Computed values

Formula & Space group & Case & Method & Result \\
\hline
AuAg3Sn4 & Pmma & - & DFT (PBEsol) & theoretical band gap 0.00 eV \\
VCl3 & - & sheet, +1.2% biaxial strain in its plane & BLYP & density of states within about 0.2 eV of the Fermi level 0.712 states/eV per atom; spin polarisation near the Fermi level 100 %; largest spin moment on one atom 2.062 μB; energy relative to the unstrained cell 1.398 meV/atom; mean in-plane stress, positive in tension 0.493 N/m \\
Co2Cu3Al2 & R3m & - & DFT (PBE) & net moment 0.39 μB/atom \\
Pt2PdNiGe4 & Pm & -3% uniaxial strain along [001] & DFT (PBEsol) & volume 15.2 Å³/atom \\